Computed values

Task: estimate the r²SCAN+rVV10 result for the reaction Si-H + NH3 → Si-NH2 + H2 of one molecule with one Si-H bond in amorphous Si40C44H60 (SiC:H, [H] = 42 at.%) (at one 1.48 Å bond picked as typical, with the attacked Si bonded to 1 H, 1 C and 2 Si, and the leaving H to 1 Si, in the product) (remark: the glass is a bond-switching model).
Answer: distance from the molecule-derived N to the attacked Si site 1.74 Å

Task: estimate the r²SCAN+rVV10 result for the reaction Si-H + NH3 → Si-NH2 + H2 of one molecule with one Si-H bond in amorphous SiCN:H dielectric whose H atomic fraction is 21% (represented by Si46N32C26H28) (at one 1.48 Å bond picked as typical, with the attacked Si bonded to 1 H, 1 N and 2 C, and the leaving H to 1 Si, in the product) (remark: the glass is a bond-switching model).
Answer: distance from the molecule-derived N to the attacked Si site 1.69 Å

Q: What does r²SCAN+rVV10 give for the reaction Si-H + NH3 → Si-NH2 + H2 of one molecule with one Si-H bond in amorphous SiCN:H dielectric whose H atomic fraction is 39% (represented by Si36N22C28H54) (at one 1.49 Å bond picked for a low transition state, with the attacked Si bonded to 1 H, 1 N and 2 C, and the leaving H to 1 Si, in the product) (remark: the glass is a bond-switching model)?
A: The distance from the molecule-derived N to the attacked Si site is 1.72 Å.

Task: estimate the r²SCAN+rVV10 result for the reaction Si-H + NH3 → Si-NH2 + H2 of one molecule with one Si-H bond in amorphous SiN:H network in which H makes up 20% of the atoms (Si44N62H26 cell) (at one 1.48 Å bond picked for a low transition state, with the attacked Si bonded to H at 1.48, N at 1.78, N at 1.81 and N at 1.82 Å, and the leaving H to 1 Si, in the product) (remark: the glass is a bond-switching model).
Answer: distance from the molecule-derived N to the attacked Si site 1.72 Å

Task: estimate the r²SCAN+rVV10 result for the reaction Si-CH3 + NH3 → Si-NH2 + CH4 of one molecule with one Si-CH3 bond in porous low-k organosilicate glass (SiCOH) with two methyl groups per three Si atoms (simulated as Si27C18O45H54) (product geometry, one site chosen for a low TS energy (before reaction: bond length 1.84 Å, Si under attack bound to 3 O and 1 C, departing C bound to 3 H and 1 Si at 109°, 112° and 112° from the bond)) (remark: the glass is a bond-switching model).
Answer: distance from the molecule-derived N to the attacked Si site 1.69 Å